First-principles data

crystal & symmetry & functional & mass per unit volume [g/cm3] & signed distance to the hull of all other phases (positive above) [meV per atom] & E_coh [eV/atom] & D(EF) [per eV per atom] \\
\hline
MnCoB & Cmcm & r2SCAN & 7.28 & 68 & 5.02 & 0.40 \\